Calculated properties

Sb substituting for Al in rhombohedral lanthanum aluminum oxide (most favourable atomic arrangement for each defect charge) was studied in r²SCAN (remark: rough, as the host's stress is far from linear; not checked against measurements), where its d(E_T − E_V)/dp, +2/0 level equals 36 meV/GPa and its pressure coefficient of E_C − ε(+2/0) equals -42 meV/GPa.
C on O's site next to C on Si's site in α-quartz SiO2 (P3221) (in its lowest form at each charge) was studied in DD-r2SCAN (remark: depends on the cell's size; not checked against measurements), where its d(E_T − E_V)/dp, +1/0 level equals 99 meV/GPa and its pressure coefficient of E_C − ε(+1/0) equals 30 meV/GPa.